Computed values

Formula, Case, Theory, Remark, Result
P42/mnm phase of SnO2 containing 1.7×10²¹ chlorine atoms per cm³ in place of 3.12% of its oxygen atoms, "periodic array of neutral dopants, at the undoped r2SCAN lattice, site symmetry mm2, no spin-orbit coupling", r²SCAN, "the same calculation in HSE06 missed its lab check; another form is close in energy, and other methods may prefer it", "calculated carrier-induced bandgap shift at matched electron density (undoped host, uniform neutralising background) -0.012 eV; increase in the absorption threshold energy on adding the same number of electrons to the undoped host in jellium 1.813 eV; optical mass of the pristine host at the same free-electron density with compensating jellium 0.453 m₀; unscreened plasma energy Ep of the undoped host with an equal conduction-electron density on a uniform positive background 2.29 eV"
heavily doped GaAs (F-43m) with 1.56% substitution of As by C ([C] = 3.4×10²⁰ cm⁻³), "periodic array of neutral dopants, at the undoped r2SCAN lattice, no spin-orbit coupling", TASK on r2SCAN geometries, the same calculation in HSE06 missed its lab check, "calculated energy gap change of the dopant-free host with an equal number of holes in a homogeneous neutralizing background 0.004 eV; absorption-edge upshift ΔE (undoped host + jellium, same hole concentration p) 0.288 eV; optical effective mass m*_opt of the dopant-free host with as many holes and a uniform neutralizing background 0.385 m₀; unscreened plasma energy Ep of the host crystal with the same hole density compensated by jellium instead of dopant ions 1.11 eV"
Ge (Fd-3m) with Al on 1.56% of the Ge sites (6.8×10²⁰ cm⁻³), "periodic array of neutral dopants, at the undoped r2SCAN lattice, no spin-orbit coupling, conduction band edge taken at L", r²SCAN, the same calculation in HSE06 missed its lab check; the band edge that is followed isn't the host's outermost in this method, calculated energy gap change of the dopant-free host with an equal number of holes in a homogeneous neutralizing background 0.008 eV
"Ga-site-doped InGaZnO4 (R3m, Ti/(Ti + Ga) = 6.25 at.%, N_Ti = 7.7×10²⁰ cm⁻³)", "crystal with Ga and Zn in separate layers, periodic array of neutral dopants, at the undoped r2SCAN lattice, no spin-orbit coupling", LAK on r2SCAN geometries, the same calculation in HSE06 missed its lab check, "calculated carrier-induced bandgap shift at matched electron density (undoped host, uniform neutralising background) 0.010 eV; increase in the absorption threshold energy on adding the same number of electrons to the undoped host in jellium 0.990 eV; optical mass of the pristine host at the same free-electron density with compensating jellium 0.393 m₀; unscreened plasma energy Ep of the undoped host with an equal conduction-electron density on a uniform positive background 1.64 eV"
GaAs (F-43m) with Ge on 3.12% of the As sites (6.9×10²⁰ cm⁻³), "periodic array of neutral dopants, at the undoped r2SCAN lattice, no spin-orbit coupling", TASK on r2SCAN geometries, the same calculation in HSE06 missed its lab check, "calculated energy gap change of the dopant-free host with an equal number of holes in a homogeneous neutralizing background 0.009 eV; absorption-edge upshift ΔE (undoped host + jellium, same hole concentration p) 0.429 eV; optical effective mass m*_opt of the dopant-free host with as many holes and a uniform neutralizing background 0.402 m₀; unscreened plasma energy Ep of the host crystal with the same hole density compensated by jellium instead of dopant ions 1.54 eV"
P6₃mc phase of ZnO with 1.39% of its zinc atoms replaced by aluminum (5.9×10²⁰ cm⁻³), "periodic array of neutral dopants, at the undoped r2SCAN lattice, no spin-orbit coupling", LAK on r2SCAN geometries, the same calculation in HSE06 missed its lab check, "calculated carrier-induced bandgap shift at matched electron density (undoped host, uniform neutralising background) -0.004 eV; increase in the absorption threshold energy on adding the same number of electrons to the undoped host in jellium 0.920 eV; optical mass of the pristine host at the same free-electron density with compensating jellium 0.398 m₀; unscreened plasma energy Ep of the undoped host with an equal conduction-electron density on a uniform positive background 1.43 eV"
InAs (F-43m) with S on 6.25% of the As sites (1.1×10²¹ cm⁻³), "periodic array of neutral dopants, at the undoped r2SCAN+rVV10 lattice, no spin-orbit coupling", TASK on r2SCAN geometries, the same calculation in HSE06 missed its lab check, "calculated carrier-induced bandgap shift at matched electron density (undoped host, uniform neutralising background) -0.037 eV"
In2O3 (Ia-3) with Sn on 3.12% of the In sites (9.5×10²⁰ cm⁻³), "periodic array of neutral dopants, site beside 6 O, at the undoped r2SCAN lattice, site symmetry -3, no spin-orbit coupling", r²SCAN, "the same calculation in HSE06 missed its lab check; another form is close in energy, and other methods may prefer it", "calculated carrier-induced bandgap shift at matched electron density (undoped host, uniform neutralising background) -0.020 eV; increase in the absorption threshold energy on adding the same number of electrons to the undoped host in jellium 1.206 eV; optical mass of the pristine host at the same free-electron density with compensating jellium 0.388 m₀; unscreened plasma energy Ep of the undoped host with an equal conduction-electron density on a uniform positive background 1.84 eV"
Si3Ge (P-4m2) with a substitutional Al concentration of 2.5×10²⁰/cm³ (2.08% of Ge lattice sites), "ordered alloy, periodic array of neutral dopants, at the undoped r2SCAN lattice, no spin-orbit coupling", TASK on r2SCAN geometries, the same calculation in HSE06 missed its lab check, calculated energy gap change of the dopant-free host with an equal number of holes in a homogeneous neutralizing background 0.006 eV; optical effective mass m*_opt of the dopant-free host with as many holes and a uniform neutralizing background 0.287 m₀; unscreened plasma energy Ep of the host crystal with the same hole density compensated by jellium instead of dopant ions 1.10 eV
R3m InGaZnO4 with 11.1% of the Ga atoms replaced by Si (1.4×10²¹ cm⁻³), "crystal with Ga and Zn in separate layers, periodic array of neutral dopants, at the undoped r2SCAN lattice, no spin-orbit coupling", HSE06 on r2SCAN geometries, this method missed its lab check, "calculated carrier-induced bandgap shift at matched electron density (undoped host, uniform neutralising background) -0.130 eV; increase in the absorption threshold energy on adding the same number of electrons to the undoped host in jellium 1.257 eV; optical mass of the pristine host at the same free-electron density with compensating jellium 0.443 m₀; unscreened plasma energy Ep of the undoped host with an equal conduction-electron density on a uniform positive background 2.06 eV"
Ge (Fd-3m) with As on 1.85% of the Ge sites (8.1×10²⁰ cm⁻³), "periodic array of neutral dopants, at the undoped r2SCAN lattice, no spin-orbit coupling, conduction band edge taken at L", r²SCAN, the same calculation in HSE06 missed its lab check; the band edge that is followed isn't the host's outermost in this method, "calculated carrier-induced bandgap shift at matched electron density (undoped host, uniform neutralising background) -0.008 eV"
P6₃mc phase of ZnO with 2.08% of its zinc atoms replaced by antimony (8.8×10²⁰ cm⁻³), "periodic array of neutral dopants, at the undoped r2SCAN lattice, site symmetry 3m, no spin-orbit coupling", HSE06 on r2SCAN geometries, "this method missed its lab check; another form is close in energy, and other methods may prefer it", "calculated carrier-induced bandgap shift at matched electron density (undoped host, uniform neutralising background) -0.105 eV; increase in the absorption threshold energy on adding the same number of electrons to the undoped host in jellium 1.056 eV; optical mass of the pristine host at the same free-electron density with compensating jellium 0.411 m₀; unscreened plasma energy Ep of the undoped host with an equal conduction-electron density on a uniform positive background 1.72 eV"
Si3Ge (P-4m2) with P on 6.25% of the Ge sites (7.5×10²⁰ cm⁻³), "ordered alloy, periodic array of neutral dopants, at the undoped r2SCAN lattice, no spin-orbit coupling", r²SCAN, the same calculation in HSE06 missed its lab check, "calculated carrier-induced bandgap shift at matched electron density (undoped host, uniform neutralising background) -0.001 eV"
4H-SiC (P63mc) with a substitutional Sb concentration of 1.0×10²¹/cm³ (2.08% of Si lattice sites), "periodic array of neutral dopants, site beside 4 C (hexagonal), at the undoped r2SCAN lattice, site symmetry 3m, no spin-orbit coupling", r²SCAN, "the same calculation in HSE06 missed its lab check; another form is close in energy, and other methods may prefer it", "calculated carrier-induced bandgap shift at matched electron density (undoped host, uniform neutralising background) -0.009 eV; optical mass of the pristine host at the same free-electron density with compensating jellium 0.429 m₀; unscreened plasma energy Ep of the undoped host with an equal conduction-electron density on a uniform positive background 1.80 eV"
GaAs (F-43m) with S on 3.7% of the As sites (8.1×10²⁰ cm⁻³), "periodic array of neutral dopants, at the undoped r2SCAN lattice, no spin-orbit coupling", HSE06 on r2SCAN geometries, this method missed its lab check, "calculated carrier-induced bandgap shift at matched electron density (undoped host, uniform neutralising background) -0.040 eV"
In2O3 (Ia-3) with Cl on 4.17% of the O sites (1.9×10²¹ cm⁻³), "periodic array of neutral dopants, at the undoped r2SCAN lattice, no spin-orbit coupling", HSE06 on r2SCAN geometries, this method missed its lab check, "calculated carrier-induced bandgap shift at matched electron density (undoped host, uniform neutralising background) -0.203 eV; increase in the absorption threshold energy on adding the same number of electrons to the undoped host in jellium 1.597 eV; optical mass of the pristine host at the same free-electron density with compensating jellium 0.428 m₀; unscreened plasma energy Ep of the undoped host with an equal conduction-electron density on a uniform positive background 2.48 eV"
2H-MoSe2 (P63/mmc) with Ta on 3.12% of the Mo sites (5.0×10²⁰ cm⁻³), "bulk layered crystal, periodic array of neutral dopants, at the undoped r2SCAN+rVV10 lattice, no spin-orbit coupling", TASK on r2SCAN+rVV10 geometries, the same calculation in HSE06 missed its lab check, calculated energy gap change of the dopant-free host with an equal number of holes in a homogeneous neutralizing background 0.005 eV
2H-phase WS2 (P63/mmc) with 2.08% P-for-S substitution (dopant concentration 7.7×10²⁰ cm⁻³), "bulk layered crystal, periodic array of neutral dopants, at the undoped r2SCAN+rVV10 lattice, no spin-orbit coupling", HSE06 on r2SCAN+rVV10 geometries, this method missed its lab check, calculated energy gap change of the dopant-free host with an equal number of holes in a homogeneous neutralizing background -0.039 eV; optical effective mass m*_opt of the dopant-free host with as many holes and a uniform neutralizing background 0.720 m₀; unscreened plasma energy Ep of the host crystal with the same hole density compensated by jellium instead of dopant ions 1.21 eV
"Ge:In (Fd-3m, [In] = 6.8×10²⁰ cm⁻³, 1.56% of Ge sites)", "periodic array of neutral dopants, at the undoped r2SCAN lattice, no spin-orbit coupling, conduction band edge taken at L", LAK on r2SCAN geometries, the same calculation in HSE06 missed its lab check, "calculated energy gap change of the dopant-free host with an equal number of holes in a homogeneous neutralizing background 0.003 eV; absorption-edge upshift ΔE (undoped host + jellium, same hole concentration p) 0.592 eV; optical effective mass m*_opt of the dopant-free host with as many holes and a uniform neutralizing background 0.297 m₀; unscreened plasma energy Ep of the host crystal with the same hole density compensated by jellium instead of dopant ions 1.78 eV"
heavily doped SiGe (F-43m) with 3.7% substitution of Ge by P ([P] = 8.7×10²⁰ cm⁻³), "ordered alloy, periodic array of neutral dopants, at the undoped r2SCAN lattice, no spin-orbit coupling", LAK on r2SCAN geometries, the same calculation in HSE06 missed its lab check, "calculated carrier-induced bandgap shift at matched electron density (undoped host, uniform neutralising background) -0.004 eV; optical mass of the pristine host at the same free-electron density with compensating jellium 0.385 m₀; unscreened plasma energy Ep of the undoped host with an equal conduction-electron density on a uniform positive background 1.76 eV"
Si3Ge (P-4m2) with a substitutional As concentration of 7.5×10²⁰/cm³ (2.08% of Si lattice sites), "ordered alloy, periodic array of neutral dopants, site beside 2 Si and 2 Ge, at the undoped r2SCAN lattice, site symmetry mm2, no spin-orbit coupling", r²SCAN, "the same calculation in HSE06 missed its lab check; another form is close in energy, and other methods may prefer it", "calculated carrier-induced bandgap shift at matched electron density (undoped host, uniform neutralising background) -0.001 eV"
heavily doped InAs (F-43m) with 3.7% substitution of In by Cd ([Cd] = 6.6×10²⁰ cm⁻³), "periodic array of neutral dopants, at the undoped r2SCAN+rVV10 lattice, no spin-orbit coupling", TASK on r2SCAN geometries, the same calculation in HSE06 missed its lab check, "calculated energy gap change of the dopant-free host with an equal number of holes in a homogeneous neutralizing background 0.014 eV; absorption-edge upshift ΔE (undoped host + jellium, same hole concentration p) 0.416 eV; optical effective mass m*_opt of the dopant-free host with as many holes and a uniform neutralizing background 0.467 m₀; unscreened plasma energy Ep of the host crystal with the same hole density compensated by jellium instead of dopant ions 1.39 eV"
heavily doped InAs (F-43m) with 3.12% substitution of In by Be ([Be] = 5.6×10²⁰ cm⁻³), "periodic array of neutral dopants, at the undoped r2SCAN+rVV10 lattice, no spin-orbit coupling", TASK on r2SCAN geometries, the same calculation in HSE06 missed its lab check, "calculated energy gap change of the dopant-free host with an equal number of holes in a homogeneous neutralizing background 0.012 eV; absorption-edge upshift ΔE (undoped host + jellium, same hole concentration p) 0.376 eV; optical effective mass m*_opt of the dopant-free host with as many holes and a uniform neutralizing background 0.462 m₀; unscreened plasma energy Ep of the host crystal with the same hole density compensated by jellium instead of dopant ions 1.29 eV"
Si3Ge (P-4m2) with Sb on 2.08% of the Ge sites (2.5×10²⁰ cm⁻³), "ordered alloy, periodic array of neutral dopants, at the undoped r2SCAN lattice, no spin-orbit coupling", LAK on r2SCAN geometries, the same calculation in HSE06 missed its lab check, "calculated carrier-induced bandgap shift at matched electron density (undoped host, uniform neutralising background) 0.002 eV"
2H-WSe2 (P63/mmc) with Ta on 12.5% of the W sites (2.0×10²¹ cm⁻³), "bulk layered crystal, periodic array of neutral dopants, at the undoped r2SCAN+rVV10 lattice, no spin-orbit coupling", HSE06 on r2SCAN+rVV10 geometries, this method missed its lab check, calculated energy gap change of the dopant-free host with an equal number of holes in a homogeneous neutralizing background -0.036 eV
"Be-substituted GaAs (F-43m, Ga-site dopant fraction 6.25%, dopant concentration 1.4×10²¹ cm⁻³)", "periodic array of neutral dopants, at the undoped r2SCAN lattice, no spin-orbit coupling", LAK on r2SCAN geometries, the same calculation in HSE06 missed its lab check, "calculated energy gap change of the dopant-free host with an equal number of holes in a homogeneous neutralizing background 0.001 eV; absorption-edge upshift ΔE (undoped host + jellium, same hole concentration p) 0.626 eV; optical effective mass m*_opt of the dopant-free host with as many holes and a uniform neutralizing background 0.456 m₀; unscreened plasma energy Ep of the host crystal with the same hole density compensated by jellium instead of dopant ions 2.04 eV"
P42/mnm phase of SnO2 in which chlorine substitutes for 1.56% of the oxygen atoms (8.6×10²⁰ dopants per cm³), "periodic array of neutral dopants, at the undoped r2SCAN lattice, site symmetry mm2, no spin-orbit coupling", LAK on r2SCAN geometries, "the same calculation in HSE06 missed its lab check; another form is close in energy, and other methods may prefer it", "calculated carrier-induced bandgap shift at matched electron density (undoped host, uniform neutralising background) -0.001 eV; increase in the absorption threshold energy on adding the same number of electrons to the undoped host in jellium 1.239 eV; optical mass of the pristine host at the same free-electron density with compensating jellium 0.381 m₀; unscreened plasma energy Ep of the undoped host with an equal conduction-electron density on a uniform positive background 1.77 eV"
β-Ga2O3 (C2/m) with F on 2.78% of the O sites (1.6×10²¹ cm⁻³), "periodic array of neutral dopants, site beside 3 Ga (1 of them tetrahedral), at the undoped r2SCAN lattice, site symmetry m, no spin-orbit coupling", LAK on r2SCAN geometries, "the same calculation in HSE06 missed its lab check; another form is close in energy, and other methods may prefer it", "calculated carrier-induced bandgap shift at matched electron density (undoped host, uniform neutralising background) -0.009 eV; increase in the absorption threshold energy on adding the same number of electrons to the undoped host in jellium 1.345 eV; optical mass of the pristine host at the same free-electron density with compensating jellium 0.482 m₀; unscreened plasma energy Ep of the undoped host with an equal conduction-electron density on a uniform positive background 2.13 eV"
heavily doped InAs (F-43m) with 3.12% substitution of As by Se ([Se] = 5.6×10²⁰ cm⁻³), "periodic array of neutral dopants, at the undoped r2SCAN+rVV10 lattice, no spin-orbit coupling", TASK on r2SCAN geometries, the same calculation in HSE06 missed its lab check, "calculated carrier-induced bandgap shift at matched electron density (undoped host, uniform neutralising background) -0.019 eV"
2H-phase WS2 (P63/mmc) with 4.17% Ta-for-W substitution (dopant concentration 7.7×10²⁰ cm⁻³), "bulk layered crystal, periodic array of neutral dopants, at the undoped r2SCAN+rVV10 lattice, no spin-orbit coupling", LAK on r2SCAN+rVV10 geometries, the same calculation in HSE06 missed its lab check, calculated energy gap change of the dopant-free host with an equal number of holes in a homogeneous neutralizing background 0.003 eV; optical effective mass m*_opt of the dopant-free host with as many holes and a uniform neutralizing background 0.777 m₀; unscreened plasma energy Ep of the host crystal with the same hole density compensated by jellium instead of dopant ions 1.17 eV
P6₃mc phase of GaN with 2.08% of its nitrogen atoms replaced by tellurium (9.2×10²⁰ cm⁻³), "periodic array of neutral dopants, at the undoped r2SCAN lattice, no spin-orbit coupling", r²SCAN, the same calculation in HSE06 missed its lab check, "calculated carrier-induced bandgap shift at matched electron density (undoped host, uniform neutralising background) -0.017 eV; increase in the absorption threshold energy on adding the same number of electrons to the undoped host in jellium 1.316 eV; optical mass of the pristine host at the same free-electron density with compensating jellium 0.419 m₀; unscreened plasma energy Ep of the undoped host with an equal conduction-electron density on a uniform positive background 1.73 eV"
"Zn-site-doped InGaZnO4 (R3m, Al/(Al + Zn) = 4 at.%, N_Al = 4.9×10²⁰ cm⁻³)", "crystal with Ga and Zn in separate layers, periodic array of neutral dopants, at the undoped r2SCAN lattice, no spin-orbit coupling", TASK on r2SCAN geometries, the same calculation in HSE06 missed its lab check, "calculated carrier-induced bandgap shift at matched electron density (undoped host, uniform neutralising background) -0.011 eV; increase in the absorption threshold energy on adding the same number of electrons to the undoped host in jellium 0.714 eV; optical mass of the pristine host at the same free-electron density with compensating jellium 0.367 m₀; unscreened plasma energy Ep of the undoped host with an equal conduction-electron density on a uniform positive background 1.36 eV"